DFT results

| Crystal | Space group | System | expt. | Theory | Result |
|---|---|---|---|---|---|
| La32O31Se8S16F | Pmm2 | no spin | - | r²SCAN | crystallographic density Dx 5.61 g/cm3; cohesive energy 6.36 eV/atom |
| TlCu3O4 | P4/mmm | - | - | r2SCAN+U+rVV10 | crystallographic density Dx 7.10 g/cm3; formation energy with respect to competing phases 153 meV/atom |
| ordered CuTe₀.₅S₁.₅ | Cc, monoclinic | - | - | r2SCAN+rVV10 | crystallographic density Dx 4.92 g/cm3; formation energy with respect to competing phases 60 meV/atom; cohesive energy 3.48 eV/atom |
| Cu₃Zr₂N₂S₃ | R3m, rhombohedral | - | - | r²SCAN | crystallographic density Dx 5.50 g/cm3; formation energy with respect to competing phases 36 meV/atom; cohesive energy 5.24 eV/atom; DOS at EF 0.37 per eV per atom |
| Al32BiAs31 | P-43m | - | - | r2SCANh | crystallographic density Dx 3.83 g/cm3; formation energy with respect to competing phases 8 meV/atom |
| RbZrTi₄NbSi₁₀As₂ | Imm2, orthorhombic | - | - | r²SCAN | crystallographic density Dx 4.67 g/cm3; formation energy with respect to competing phases 35 meV/atom; cohesive energy 5.03 eV/atom; DOS at EF 0.26 per eV per atom |
| NiIrAlGe₂ | P4mm, tetragonal | - | - | r²SCAN | crystallographic density Dx 9.57 g/cm3; formation energy with respect to competing phases 214 meV/atom; cohesive energy 4.93 eV/atom; DOS at EF 0.27 per eV per atom |
| LiSr₆La₂V₃O₁₆ | P1̄, triclinic | - | - | r2SCAN+U | crystallographic density Dx 5.46 g/cm3; formation energy with respect to competing phases 24 meV/atom |
| B2 RhAl | Pm3̄m, cubic | - | density 8.1 g/cm³ (X-ray) | r²SCAN | crystallographic density Dx 8.17 g/cm3; formation energy with respect to competing phases -177 meV/atom; cohesive energy 5.68 eV/atom; DOS at EF 0.22 per eV per atom |
| GaWTe₃ | P3, trigonal | - | - | r2SCAN+D4 | crystallographic density Dx 7.33 g/cm3; formation energy with respect to competing phases 39 meV/atom |
| B3 BeTe | - | - | density 5.09 g/cm³ (zincblende, calculated density), cohesive energy 661 kJ/mol, or 3.43 eV per atom (heats of formation) | r2SCAN+rVV10 | crystallographic density Dx 5.06 g/cm3; formation energy with respect to competing phases -461 meV/atom; cohesive energy 3.66 eV/atom |
| Al₂SiO₅ | C2/c, monoclinic | - | Al2SiO5 (β): density 3.25 g/cm³ | r2SCAN+rVV10 | crystallographic density Dx 4.01 g/cm3; formation energy with respect to competing phases 77 meV/atom; cohesive energy 6.51 eV/atom |
| RbAu | Pm-3m | - | density 6.78 g/cm³ (CsCl type) | r²SCAN | crystallographic density Dx 6.83 g/cm3; formation energy with respect to competing phases 21 meV/atom; cohesive energy 2.38 eV/atom |
| CaLaAlSi | Amm2, orthorhombic | - | - | GGA-PBEsol | crystallographic density Dx 3.76 g/cm3; formation energy with respect to competing phases 60 meV/atom; DOS at EF 0.53 per eV per atom |
| Mo₂Te₃ | C2/m, monoclinic | - | - | r2SCAN+rVV10 | crystallographic density Dx 7.60 g/cm3; formation energy with respect to competing phases 72 meV/atom; cohesive energy 4.09 eV/atom; DOS at EF 0.38 per eV per atom |
| Ti₂AuC | P4/nmm, tetragonal | - | - | LDA | crystallographic density Dx 9.66 g/cm3; formation energy with respect to competing phases 84 meV/atom; DOS at EF 0.44 per eV per atom |
| LiHf2N3 | P63/mmc | - | - | r²SCAN | crystallographic density Dx 8.77 g/cm3; cohesive energy 6.41 eV/atom |
| Li2Ta3N4 | P63/mmc | - | - | r²SCAN | crystallographic density Dx 11.50 g/cm3; formation energy with respect to competing phases 99 meV/atom; cohesive energy 6.28 eV/atom; DOS at EF 0.36 per eV per atom |
| Rb₃Zr₂I₇ | P2/m, monoclinic | - | - | r2SCAN+rVV10 | crystallographic density Dx 4.59 g/cm3; formation energy with respect to competing phases 17 meV/atom; cohesive energy 3.41 eV/atom |
| BaLa₂Ga₃Al₂ | R3̄m, rhombohedral | - | - | r2SCAN+rVV10 | crystallographic density Dx 5.03 g/cm3; cohesive energy 4.01 eV/atom; DOS at EF 0.584 per eV per atom |
| CoTi₂Ta₃O₁₂ | Cmm2, orthorhombic | - | - | r²SCAN | crystallographic density Dx 7.33 g/cm3; cohesive energy 6.95 eV/atom |
| NbC | P2/m, monoclinic | no spin | NbC (cubic, Fm-3m): density 7.82 g/cm³ (theoretical (fully dense)), cohesive energy 8.17 eV per atom (atomization energy from thermochemical data at 298 K) | r²SCAN | crystallographic density Dx 7.74 g/cm3; cohesive energy 7.40 eV/atom; DOS at EF 0.335 per eV per atom |
| CdRh₂S₄ | Fd3̄m, cubic | - | - | r2SCAN+rVV10 | crystallographic density Dx 5.65 g/cm3; formation energy with respect to competing phases 4 meV/atom; cohesive energy 4.29 eV/atom |
| BaSrPt₂O₆ | P31m, trigonal | - | - | r²SCAN | crystallographic density Dx 7.97 g/cm3; formation energy with respect to competing phases 20 meV/atom; cohesive energy 4.93 eV/atom |
| pyrochlore Y₂V₂O₇ | - | - | - | r2SCAN+U | crystallographic density Dx 5.20 g/cm3; formation energy with respect to competing phases 40 meV/atom |
| LiTa₂S₆ | P3̄1m, trigonal | - | - | r2SCAN+D4 | crystallographic density Dx 5.17 g/cm3; formation energy with respect to competing phases 115 meV/atom; DOS at EF 0.58 per eV per atom |
| ScW3B4 | Amm2 | - | - | r²SCAN | crystallographic density Dx 12.44 g/cm3; formation energy with respect to competing phases 80 meV/atom; cohesive energy 7.09 eV/atom; DOS at EF 0.30 per eV per atom |
| Ba₁₂MoSn₄P₁₁ | P1, triclinic | - | - | r2SCAN+rVV10 | crystallographic density Dx 4.82 g/cm3; formation energy with respect to competing phases 159 meV/atom; cohesive energy 4.00 eV/atom |
| Mg4As2O | R-3 | - | - | r2SCAN+rVV10 | crystallographic density Dx 3.09 g/cm3; formation energy with respect to competing phases 213 meV/atom; cohesive energy 3.53 eV/atom |
| Ti₄Pb₂C₂O | P3̄m1, trigonal | - | - | r²SCAN | crystallographic density Dx 7.85 g/cm3; cohesive energy 5.81 eV/atom; DOS at EF 0.535 per eV per atom |
| Zn₄Be₃Si₃O₁₃ | P4̄3n, cubic | - | - | r²SCAN | crystallographic density Dx 3.88 g/cm3; formation energy with respect to competing phases 20 meV/atom; cohesive energy 5.50 eV/atom |
| Sm₂HfN₃ | Immm, orthorhombic | - | - | r²SCAN | crystallographic density Dx 9.27 g/cm3; formation energy with respect to competing phases 265 meV/atom; DOS at EF 0.09 per eV per atom |